compound	system	method	result
substitutional As on one Al site 4.7 Å below the Al-terminated θ-CuAl$_2$(001) surface	-	rev-vdW-DF2	height of As above the clean surface's top atoms -4.69 Å; displacement of As from the lattice site 0.08 Å; distance from As to the nearest Cu 2.60 Å; distance from As to the nearest Al 2.62 Å; Bader charge of As -0.79 e; largest displacement of a host atom 0.11 Å
one arsenic atom incorporated on the nickel sublattice of NiAl at 0.2 Å below the Al/Ni-terminated (110) face	As shifts off the site during geometry optimization	rev-vdW-DF2	height of As above the clean surface's top atoms 1.16 Å; displacement of As from the lattice site 1.54 Å; distance from As to the nearest Ni 2.50 Å; distance from As to the nearest Al 2.54 Å; Bader charge of As -1.01 e; largest displacement of a host atom 0.10 Å
substitutional As at the Co site 0.9 Å below the Co/Si-terminated CoSi(100) surface	As shifts off the site during geometry optimization	rev-vdW-DF2	height of As above the clean surface's top atoms 1.03 Å; displacement of As from the lattice site 1.91 Å; distance from As to the nearest Si 2.43 Å; distance from As to the nearest Co 2.54 Å; Bader charge of As -0.24 e; largest displacement of a host atom 0.22 Å
As substituting for one Rh atom at a depth of 4.0 Å in Rh(110)	-	rev-vdW-DF2	height of As above the clean surface's top atoms -3.94 Å; displacement of As from the lattice site 0.01 Å; distance from As to the nearest Rh 2.66 Å; Bader charge of As 0.23 e; largest displacement of a host atom 0.03 Å